DFT results

Co6BSiGe (P-6), spins ferromagnetic by r²SCAN -> magnetic moment 0.80 μB/atom
TaVS₄ (C2/m, No. 12) by r2SCAN+D3(BJ) -> magnetic moment 0.32 μB/atom
CeIrGe3 (I4mm) by HISS -> magnetic moment 0.20 μB/atom
SrMnInP (P4/nmm) by r2SCAN+rVV10 -> magnetic moment 1.10 μB/atom
manganese telluride (P6₃/mmc, No. 194), biaxial ε∥ = +1%, (0001) plane by LDA -> magnetic moment 0.00 μB/atom
TiNi₂Sb (Fm3̄m, No. 225), at the lattice parameters of ZrNi₂Sb by vdW-DF-C09 -> magnetic moment 0.00 μB/atom
Mn₂Ni₄PtPd (Pmmm, No. 47), +2.25% biaxial (001) strain at constant perpendicular cell length by GGA-PBEsol -> magnetic moment 1.21 μB/atom
Co₂AuSn (P4/mmm, No. 123), biaxial ε∥ = -1%, (100) plane by LDA (VWN) -> magnetic moment 0.29 μB/atom